Calculated properties

Crystal  System  Theory  Remark  Enthalpy at 298 K relative to the separated reactants [kJ/mol]
reactant complex of the gas-phase ligand exchange PtH2(MeCp)(CH3) + AlH3 → PtH3(MeCp) + AlH2(CH3)  singlet state  PBE0-D3(BJ)//ωB97X-D3(BJ)  not checked against measurements  -64.2
intermediate complex in the gas-phase insertion reaction of AlCl3 with GeH2 forming Al(GeH2Cl)Cl2  in the singlet state, with the new bonds and those yet to be cleaved  r²SCAN-D4//ωB97X-D3(BJ)  not checked against measurements  -135.5
reactant complex of the gas-phase abstraction Cu(P(CH3)3)(acac) + H → Cu(P(CH2)(CH3)2)(acac) + H2  doublet; acac: acetylacetonate  PBE0-D3(BJ)//ωB97X-D3(BJ)  not checked against measurements  -97.2
product complex of the gas-phase silylation Ti(N(CH3)2)2Cl2 + Si2H6 → Ti(N(CH3)2)(SiH3)Cl2 + SiH3N(CH3)2  singlet state  PBE0-D3(BJ)//ωB97X-D3(BJ)  not checked against measurements  22.5
reactant complex of the gas-phase ligand exchange NiCp(NO) + Al(CH3)3 → Ni(CH3)(NO) + Al(CH3)2Cp  singlet state  PW6B95-D3(BJ)//ωB97X-D3(BJ)  not checked against measurements; spin-contaminated  -24.5
the reactant complex of the gas-phase ligand exchange Cu(acac)2 + AlI3 → Cu(acac)I + Al(acac)I2  doublet; acac: acetylacetonate  ωB97M-V//ωB97X-D3(BJ)  not checked against measurements  -160.0
prereaction complex for gas-phase formation of Sn(CH$_{3}$O)$_{2}$(CH$_{3}$)$_{2}$ and CH$_{4}$ from Sn(CH$_{3}$O)(CH$_{3}$)$_{3}$ and CH$_{3}$OH by protonolysis  singlet state  PBE0-D3(BJ)//ωB97X-D3(BJ)  not checked against measurements  -33.7
an intermediate of the gas-phase ligand exchange MoOCl3 + Zn(C2H5)2 → MoO(C2H5)Cl2 + Zn(C2H5)Cl  doublet, with both the old and the new bonds, off the path  PBE0-D3(BJ)//ωB97X-D3(BJ)  not checked against measurements  -67.8
reactant complex of the gas-phase abstraction Rh(MeCp)(chd) + NH2 → Rh(cyclo[C(CH2)CHCHCHCH])(chd) + NH3  doublet; chd: 1,3-cyclohexadiene  PW6B95-D3(BJ)//ωB97X-D3(BJ)  not checked against measurements  0.0
intermediate of the gas-phase ligand exchange Nb((CH3)3CN)(N(CH3)2)3 + BCl3 → Nb((CH3)3CN)(N(CH3)2)2Cl + BCl2N(CH3)2  singlet state, old and new bonds both present  PBE0-D3(BJ)//ωB97X-D3(BJ)  not checked against measurements  -178.3
an intermediate of the gas-phase ligand exchange Mo(CH2CHCH2)Cp(CO)2 + SiH3N(CH3)2 → Mo(N(CH3)2)Cp(CO)2 + SiH3CH2CHCH2  singlet, with both the old and the new bonds, off the path  r²SCAN-D4//ωB97X-D3(BJ)  not checked against measurements  126.4
the product complex of the gas-phase ligand exchange Ti(CH3)Cl3 + Al(N(CH3)2)3 → Ti(N(CH3)2)(CH3)Cl2 + Al(N(CH3)2)2Cl  singlet  ωB97M-V//ωB97X-D3(BJ)  not checked against measurements  -176.2
product complex of the gas-phase protolysis Ir(EtCp)(CO)2 + HCl → IrCl(CO)2 + EtCpH  singlet; EtCpH: 1-ethylcyclopentadiene  r²SCAN-D4//ωB97X-D3(BJ)  not checked against measurements  -42.6
pre-reactive complex of the abstraction Al(CH$_{3}$)$_{2}$Cl + F → Al(CH$_{2}$)(CH$_{3}$)Cl + HF in the gas phase  total electron spin 1/2  PW6B95-D3(BJ)//ωB97X-D3(BJ)  not checked against measurements  -344.5
product complex of the gas-phase ligand exchange Mo((CH3)3CN)2Cl2 + Al(CH3)3 → Mo((CH3)3CN)2(CH3)Cl + Al(CH3)2Cl  singlet state  PW6B95-D3(BJ)//ωB97X-D3(BJ)  not checked against measurements  -152.1
prereaction complex for gas-phase formation of Ta(CH$_{3}$O)(CH$_{3}$)$_{2}$Cl$_{2}$ and CH$_{4}$ from Ta(CH$_{3}$)$_{3}$Cl$_{2}$ and CH$_{3}$OH by protonolysis  singlet state  ωB97M-V//ωB97X-D3(BJ)  not checked against measurements  -35.8